With DFT-HSE06, we obtain for cubic La$_3$YP$_4$ (Pm$\bar{3}$m) (remark: doubtful: it includes the strain energy of another functional's geometry) an E$_{form}$ of -1.8 eV/atom.
Calculations on Hf3Ru6InGa2 (Immm) with r2SCAN+SOC yield an E$_{form}$ of -0.6 eV/atom.
Calculations on orthorhombic Cd$_3$S$_2$Te (Cmc2$_1$) with DFT-PBEsol yield an E$_{form}$ of -0.5 eV/atom.
With r2SCAN+SOC, we obtain for cubic AgSc$_2$Au (Fm$\bar{3}$m) an E$_{form}$ of -0.6 eV/atom.
With PET-OMat-S (machine-learned potential), we obtain for orthorhombic La$_2$PtCu (Amm2) an E$_{form}$ of -0.7 eV/atom.
When Nb2N (phase not stated) is measured, the formation enthalpy is -248.6 kJ/mol (298 K). Calculations on rhombohedral Nb$_2$N (R$\bar{3}$m) with SOGGA yield an E$_{form}$ of -0.9 eV/atom.
With DFT-HSE06, we obtain for ZnMoN2 (P63mc) an E$_{form}$ of -0.3 eV/atom.
With DFT-PBEsol, we obtain for RhPt2Zn (Cmmm) an E$_{form}$ of -0.3 eV/atom.
With DFT-PBEsol, we obtain for orthorhombic Sc$_4$Zn$_3$CuSn$_4$ (Imm2) an E$_{form}$ of -0.5 eV/atom.
Calculations on trigonal YHfNbO$_6$ (P$\bar{3}$1c) with DFT-PBEsol yield an E$_{form}$ of -3.3 eV/atom.
With rev-vdW-DF2, we obtain for cubic ordered Hf$_{0.75}$Zr$_{0.25}$ (Pm$\bar{3}$m) an E$_{form}$ of 0.0 eV/atom.
With DFT-r2SCAN, we obtain for monoclinic NaTlFe$_2$Se$_4$ (C2) (remark: doubtful: it relaxed to a cell whose proportions differ from the given one's by over 8%) an E$_{form}$ of -0.6 eV/atom.
With LAK, we obtain for TiCuAg (I4mm) (remark: doubtful: it includes the strain energy of another functional's geometry) an E$_{form}$ of 0.1 eV/atom.
With DFT-r2SCAN, we obtain for trigonal Be$_3$PbS$_3$Se (P3m1) an E$_{form}$ of -0.8 eV/atom.
With DFT-HSE06, we obtain for Ag4Pb2S2Te3Se (P1) an E$_{form}$ of -0.1 eV/atom.
With DFT-r2SCAN, we obtain for tetragonal MgTaIr$_2$ (P4/mmm) an E$_{form}$ of -0.6 eV/atom.